Compound, Space group, Theory, Density of states within about 0.4 eV of the Fermi level [states/eV per atom]
Co1 Ir3, #221, DFT (LDA), 1.362
In2GaSb3, P3m1, DFT (LDA), 0.072